a free-standing (001) film of 8 cation layers cut from tetragonal (P42/nmc) HfO2, indexed on a 3.6 × 3.6 × 5.2 Å cell, bare by one-shot HSE06 on r2SCAN+rVV10 orbitals and geometries (remark: not checked against measurements; the k-mesh can miss a band edge) → electron affinity from the bulk CBM, averaged over both surfaces 2.71 eV
freestanding (-101)-oriented monoclinic Hf0.5Zr0.5O2 (P21/c) thin film with a thickness of 10 cation layers, Hf planes alternating with Zr planes, no capping or adsorbates by one-shot HSE06 on r2SCAN+rVV10 orbitals and geometries (remark: not checked against measurements; the k-mesh can miss a band edge) → electron affinity from the bulk CBM, averaged over both surfaces 2.17 eV